| Formula | System | Theory | Remark | Result |
|---|---|---|---|---|
| methylated amorphous SiO2 with 2.8 Si-CH3/nm² and 1.4 OH/nm² (model of SiOCH) | reaction O-H* + Ru(EtCp)(NC4H4) → O-Ru(EtCp)* + pyrrole (Ru(EtCp)(NC4H4) = (ethylcyclopentadienyl)(pyrrolyl)ruthenium), 1.45 nm² supercell | ωB97M-V//r2SCAN+rVV10 | r2SCAN+rVV10 missed its lab check on barriers; one patch of a glass that a learned potential made; the slab may have a lower form | activation barrier (from the adsorbed state) 1.35 eV; transition-state energy (relative to the separated reactants) 0.27 eV |
| Si(001) 2x1 (rest of the surface covered with Cl) | reaction CH3* + H* → CH4(g) (recombinative desorption) at the two atoms of one dimer (Si-CH3 and Si-H), 2.36 nm² supercell | HSE06-D3(BJ)//r2SCAN+rVV10 with a ωB97M-V cluster correction | r2SCAN+rVV10 missed its lab check on barriers; the reference surface relaxed to a lower form | activation barrier 3.09 eV; reverse barrier (from the adsorbed products) 1.11 eV |